Simulation summary

r2SCAN+rVV10 gives wurtzite-type AlN ((0001)-oriented film, -3% biaxial strain) (remark: this method missed its lab check) an ε_∞ perpendicular to c of 4.12 and an ion-clamped dielectric constant parallel to c of 4.39.